Simulation summary

Within PBEsol+DMFT, neutral oxygen in an interstitial position (O_i) in chromium diarsenide (CrAs2) (Pnn2, No. 34) (supercell size: 36 atoms) is found to have a largest lasting magnetic moment of any d shell in the paramagnetic regime of 2.762 Bohr magnetons and a largest instantaneous d-shell moment m_inst of 3.100 Bohr magnetons.
Within PBEsol+DMFT, a neutral Pd vacancy in PdHF6 (C2/m) (32-atom cell) is found to have a largest lasting magnetic moment of any d shell in the paramagnetic regime of 0.691 Bohr magnetons and a largest instantaneous d-shell moment m_inst of 1.421 Bohr magnetons.
The (110) surface of bcc Fe (Im-3m) (7.9 Å film) was studied in PBEsol+DMFT, where its largest lasting magnetic moment of any d shell in the paramagnetic regime equals 2.150 Bohr magnetons and its largest instantaneous d-shell moment m_inst equals 2.552 Bohr magnetons.
Within PBEsol+DMFT, PdRuYLa(110) (F-43m, No. 216) (4.9 Å thick layer) is found to have a largest lasting magnetic moment of any d shell in the paramagnetic regime of 0.107 Bohr magnetons, a largest instantaneous d-shell moment m_inst of 1.472 Bohr magnetons and a quasiparticle mass enhancement of 1.062.